Relaxed structures from a DFT study of CNH adsorbed on Al-terminated Ni2Al3(10-11)

They can include metastable forms and reference structures, such as a clean host or a free molecule. Learned potentials proposed many of the starting structures, and made any amorphous part.

A slab (Al60CHNNi30), relaxed in rev-vdW-DF2 with the first 50 atoms held:
93
Lattice="11.7163 0 0 -5.5533 10.3166 0 0 0 25" pbc="T T F"
Al 5.361 1.13 6
Al 1.908 3.193 6
Al -1.546 5.256 6
Al 6.716 7.32 6
Al 3.262 9.383 6
Al 2.685 0.572 6.107
Al 8.154 1.882 6.054
Al -0.769 2.635 6.107
Al 4.7 3.946 6.054
Al 7.493 4.698 6.107
Al 1.246 6.009 6.054
Al 4.039 6.762 6.107
Al -2.208 8.072 6.054
Al 0.585 8.825 6.107
Al 6.055 10.136 6.054
Ni 9.837 0.777 7.418
Ni 6.383 2.841 7.418
Ni 2.929 4.904 7.418
Ni -0.524 6.967 7.418
Ni -3.978 9.031 7.418
Ni 7.162 0.221 7.528
Ni 3.708 2.284 7.528
Ni 0.254 4.348 7.528
Ni -3.2 6.411 7.528
Ni 5.063 8.474 7.528
Al 2.598 0.427 8.839
Al -0.856 2.49 8.839
Al 7.407 4.553 8.839
Al 3.953 6.617 8.839
Al 0.499 8.68 8.839
Al 5.391 1.179 8.892
Al 8.184 1.932 8.946
Al 1.937 3.243 8.892
Al 4.73 3.995 8.946
Al -1.517 5.306 8.892
Al 1.276 6.059 8.946
Al 6.746 7.369 8.892
Al -2.178 8.122 8.946
Al 3.292 9.433 8.892
Al 6.085 10.185 8.946
Ni 7.074 0.074 10.257
Ni 3.62 2.138 10.257
Ni 0.166 4.201 10.257
Ni -3.287 6.264 10.257
Ni 4.975 8.328 10.257
Ni 0.945 1.582 10.366
Ni 9.207 3.645 10.366
Ni 5.753 5.708 10.366
Ni 2.299 7.771 10.366
Ni -1.155 9.835 10.366
Al 8.107 1.789 11.649
Al 4.651 3.856 11.645
Al 1.19 5.922 11.631
Al -2.263 7.986 11.63
Al 2.612 0.451 11.694
Al -0.85 2.508 11.705
Al 7.417 4.569 11.716
Al 3.976 6.65 11.728
Al 0.503 8.696 11.691
Al 6 10.044 11.666
Al 5.416 1.216 11.767
Al 1.961 3.284 11.765
Al -1.5 5.341 11.766
Al 6.78 7.4 11.783
Al 3.311 9.471 11.802
Ni 2.189 7.589 13.143
Ni 0.849 1.421 13.193
Ni 9.083 3.476 13.188
Ni 5.63 5.5 13.205
Ni -0.508 7.053 13.248
Ni -3.908 9.13 13.207
Ni -1.253 9.649 13.155
Ni 9.893 0.882 13.262
Ni 6.448 2.884 13.275
Ni 2.975 4.984 13.283
Al 8.038 1.598 14.449
Al 4.553 3.646 14.422
Al 1.048 5.742 14.392
Al -2.385 7.865 14.432
Al 0.627 8.85 14.439
Al 2.743 0.613 14.453
Al 5.389 1.063 14.474
Al -0.739 2.735 14.457
Al 1.902 3.174 14.479
Al 7.492 4.749 14.477
Al -1.619 5.272 14.472
Al 4.025 6.768 14.527
Al 6.684 7.329 14.495
Al 5.99 9.996 14.504
Al 3.314 9.326 14.557
C 5.254 8.399 15.323
N 3.942 8.088 15.944
H 3.897 8.077 16.967

A slab (Al60CHNNi30), relaxed in rev-vdW-DF2 with the first 50 atoms held:
93
Lattice="11.7163 0 0 -5.5533 10.3166 0 0 0 25" pbc="T T F"
Al 5.361 1.13 6
Al 1.908 3.193 6
Al -1.546 5.256 6
Al 6.716 7.32 6
Al 3.262 9.383 6
Al 2.685 0.572 6.107
Al 8.154 1.882 6.054
Al -0.769 2.635 6.107
Al 4.7 3.946 6.054
Al 7.493 4.698 6.107
Al 1.246 6.009 6.054
Al 4.039 6.762 6.107
Al -2.208 8.072 6.054
Al 0.585 8.825 6.107
Al 6.055 10.136 6.054
Ni 9.837 0.777 7.418
Ni 6.383 2.841 7.418
Ni 2.929 4.904 7.418
Ni -0.524 6.967 7.418
Ni -3.978 9.031 7.418
Ni 7.162 0.221 7.528
Ni 3.708 2.284 7.528
Ni 0.254 4.348 7.528
Ni -3.2 6.411 7.528
Ni 5.063 8.474 7.528
Al 2.598 0.427 8.839
Al -0.856 2.49 8.839
Al 7.407 4.553 8.839
Al 3.953 6.617 8.839
Al 0.499 8.68 8.839
Al 5.391 1.179 8.892
Al 8.184 1.932 8.946
Al 1.937 3.243 8.892
Al 4.73 3.995 8.946
Al -1.517 5.306 8.892
Al 1.276 6.059 8.946
Al 6.746 7.369 8.892
Al -2.178 8.122 8.946
Al 3.292 9.433 8.892
Al 6.085 10.185 8.946
Ni 7.074 0.074 10.257
Ni 3.62 2.138 10.257
Ni 0.166 4.201 10.257
Ni -3.287 6.264 10.257
Ni 4.975 8.328 10.257
Ni 0.945 1.582 10.366
Ni 9.207 3.645 10.366
Ni 5.753 5.708 10.366
Ni 2.299 7.771 10.366
Ni -1.155 9.835 10.366
Al 4.662 3.867 11.62
Al 1.205 5.93 11.644
Al 5.991 10.066 11.634
Al 2.593 0.444 11.692
Al 5.397 1.227 11.729
Al 8.092 1.774 11.678
Al -0.829 2.51 11.732
Al 7.425 4.601 11.737
Al 3.963 6.623 11.698
Al -2.268 7.979 11.672
Al 0.526 8.711 11.725
Al 1.98 3.28 11.772
Al -1.477 5.344 11.78
Al 6.754 7.427 11.767
Al 3.321 9.457 11.775
Ni 9.094 3.48 13.095
Ni -1.249 9.688 13.137
Ni 0.82 1.379 13.232
Ni 6.408 2.885 13.164
Ni 3.002 5.01 13.246
Ni 2.191 7.583 13.227
Ni 9.856 0.842 13.272
Ni 5.655 5.493 13.251
Ni -0.486 7.068 13.274
Ni -3.932 9.129 13.259
Al 4.488 3.57 14.348
Al 2.768 0.708 14.43
Al 5.436 1.072 14.416
Al 1.074 5.721 14.414
Al 4.173 6.93 14.424
Al 6.932 7.162 14.447
Al 5.821 9.727 14.368
Al -0.748 2.623 14.523
Al 1.843 3.221 14.483
Al -2.28 8.062 14.543
Al 0.582 8.845 14.52
Al 3.156 9.438 14.472
Al 8.03 1.766 14.602
Al 7.416 4.511 14.625
Al -1.69 5.511 14.555
C 9.499 3.767 15.171
N 8.272 3.258 15.862
H 8.326 3.282 16.885

A slab (Al60CHNNi30), relaxed in rev-vdW-DF2 with the first 50 atoms held:
93
Lattice="11.7163 0 0 -5.5533 10.3166 0 0 0 25" pbc="T T F"
Al 5.361 1.13 6
Al 1.908 3.193 6
Al -1.546 5.256 6
Al 6.716 7.32 6
Al 3.262 9.383 6
Al 2.685 0.572 6.107
Al 8.154 1.882 6.054
Al -0.769 2.635 6.107
Al 4.7 3.946 6.054
Al 7.493 4.698 6.107
Al 1.246 6.009 6.054
Al 4.039 6.762 6.107
Al -2.208 8.072 6.054
Al 0.585 8.825 6.107
Al 6.055 10.136 6.054
Ni 9.837 0.777 7.418
Ni 6.383 2.841 7.418
Ni 2.929 4.904 7.418
Ni -0.524 6.967 7.418
Ni -3.978 9.031 7.418
Ni 7.162 0.221 7.528
Ni 3.708 2.284 7.528
Ni 0.254 4.348 7.528
Ni -3.2 6.411 7.528
Ni 5.063 8.474 7.528
Al 2.598 0.427 8.839
Al -0.856 2.49 8.839
Al 7.407 4.553 8.839
Al 3.953 6.617 8.839
Al 0.499 8.68 8.839
Al 5.391 1.179 8.892
Al 8.184 1.932 8.946
Al 1.937 3.243 8.892
Al 4.73 3.995 8.946
Al -1.517 5.306 8.892
Al 1.276 6.059 8.946
Al 6.746 7.369 8.892
Al -2.178 8.122 8.946
Al 3.292 9.433 8.892
Al 6.085 10.185 8.946
Ni 7.074 0.074 10.257
Ni 3.62 2.138 10.257
Ni 0.166 4.201 10.257
Ni -3.287 6.264 10.257
Ni 4.975 8.328 10.257
Ni 0.945 1.582 10.366
Ni 9.207 3.645 10.366
Ni 5.753 5.708 10.366
Ni 2.299 7.771 10.366
Ni -1.155 9.835 10.366
Al 8.116 1.804 11.64
Al 1.196 5.937 11.641
Al -2.262 7.985 11.642
Al 6.003 10.05 11.638
Al 5.448 1.229 11.716
Al -0.841 2.507 11.71
Al 1.953 3.311 11.733
Al 4.64 3.849 11.694
Al 7.426 4.583 11.716
Al 3.964 6.641 11.711
Al 0.508 8.703 11.713
Al 2.629 0.486 11.763
Al -1.49 5.344 11.772
Al 6.763 7.404 11.765
Al 3.313 9.472 11.772
Ni 0.827 1.364 13.199
Ni 6.433 2.956 13.224
Ni 9.128 3.458 13.197
Ni 3.01 4.997 13.24
Ni 5.644 5.528 13.229
Ni 2.167 7.606 13.206
Ni -1.29 9.643 13.178
Ni 9.851 0.875 13.272
Ni -0.449 7.029 13.271
Ni -3.946 9.086 13.264
Al 5.215 1.219 14.346
Al 7.926 1.634 14.42
Al 2.058 3.098 14.371
Al 1.124 5.684 14.427
Al -2.342 7.791 14.42
Al 5.845 9.848 14.405
Al -0.663 2.697 14.457
Al 7.547 4.727 14.489
Al -1.531 5.223 14.478
Al 4.056 6.853 14.471
Al 6.715 7.285 14.483
Al 0.572 8.946 14.464
Al 3.199 9.394 14.479
Al 2.584 0.434 14.659
Al 4.626 3.797 14.657
C 3.648 2.199 15.341
N 3.045 1.267 16.291
H 3.706 0.874 16.971

A slab (Al60CHNNi30), relaxed in rev-vdW-DF2 with the first 50 atoms held:
93
Lattice="11.7163 0 0 -5.5533 10.3166 0 0 0 25" pbc="T T F"
Al 5.361 1.13 6
Al 1.908 3.193 6
Al -1.546 5.256 6
Al 6.716 7.32 6
Al 3.262 9.383 6
Al 2.685 0.572 6.107
Al 8.154 1.882 6.054
Al -0.769 2.635 6.107
Al 4.7 3.946 6.054
Al 7.493 4.698 6.107
Al 1.246 6.009 6.054
Al 4.039 6.762 6.107
Al -2.208 8.072 6.054
Al 0.585 8.825 6.107
Al 6.055 10.136 6.054
Ni 9.837 0.777 7.418
Ni 6.383 2.841 7.418
Ni 2.929 4.904 7.418
Ni -0.524 6.967 7.418
Ni -3.978 9.031 7.418
Ni 7.162 0.221 7.528
Ni 3.708 2.284 7.528
Ni 0.254 4.348 7.528
Ni -3.2 6.411 7.528
Ni 5.063 8.474 7.528
Al 2.598 0.427 8.839
Al -0.856 2.49 8.839
Al 7.407 4.553 8.839
Al 3.953 6.617 8.839
Al 0.499 8.68 8.839
Al 5.391 1.179 8.892
Al 8.184 1.932 8.946
Al 1.937 3.243 8.892
Al 4.73 3.995 8.946
Al -1.517 5.306 8.892
Al 1.276 6.059 8.946
Al 6.746 7.369 8.892
Al -2.178 8.122 8.946
Al 3.292 9.433 8.892
Al 6.085 10.185 8.946
Ni 7.074 0.074 10.257
Ni 3.62 2.138 10.257
Ni 0.166 4.201 10.257
Ni -3.287 6.264 10.257
Ni 4.975 8.328 10.257
Ni 0.945 1.582 10.366
Ni 9.207 3.645 10.366
Ni 5.753 5.708 10.366
Ni 2.299 7.771 10.366
Ni -1.155 9.835 10.366
Al 1.208 5.93 11.637
Al 5.998 10.052 11.622
Al 2.608 0.455 11.72
Al 8.087 1.784 11.675
Al -0.848 2.495 11.681
Al 4.669 3.841 11.672
Al 7.428 4.606 11.745
Al -1.466 5.355 11.741
Al 3.96 6.625 11.716
Al -2.265 7.989 11.667
Al 0.515 8.711 11.732
Al 5.411 1.235 11.774
Al 1.956 3.28 11.781
Al 6.755 7.417 11.761
Al 3.317 9.462 11.768
Ni 9.134 3.498 13.1
Ni 0.794 1.368 13.163
Ni 6.459 2.906 13.179
Ni 5.646 5.537 13.205
Ni 2.173 7.575 13.217
Ni -1.262 9.689 13.231
Ni 9.879 0.857 13.263
Ni 2.988 4.97 13.306
Ni -0.476 7.056 13.28
Ni -3.935 9.105 13.262
Al -0.709 2.764 14.402
Al -1.658 5.285 14.421
Al 1.038 5.652 14.401
Al 4.112 6.886 14.447
Al 5.84 9.787 14.388
Al 2.669 0.624 14.485
Al 5.44 1.105 14.514
Al 1.935 3.106 14.493
Al 4.597 3.754 14.523
Al 6.791 7.236 14.452
Al -2.321 7.893 14.488
Al 0.599 8.86 14.524
Al 3.166 9.419 14.467
Al 8.218 1.773 14.64
Al 7.48 4.626 14.614
C 6.777 2.886 15.306
N 5.408 2.578 15.82
H 5.296 2.508 16.839
